First-principles data

triclinic MnK$_2$O$_3$ (P-1) was studied in r²SCAN+U, where its magnetic moment per atom equals 0.0 μB per atom.
Within r²SCAN, cubic InMgLa$_6$ (Fm-3m) is found to have a magnetic moment per atom of 0.0 μB per atom.
Within r²SCAN, triclinic Hg$_2$CdO$_6$Se (P-1) is found to have a magnetic moment per atom of 0.0 μB per atom.
tetragonal V$_4$ZnCdO$_8$ (I-4) was studied in HSE, where its magnetic moment per atom equals 0.0 μB per atom.